First-principles data

Bi2Sb2SeSTe4, neutral Te vacancy (site 4 of 4) in a sheet, 20-atom cell / AM05 (remark: doubtful) / valence band maximum below the vacuum level: 5.34 eV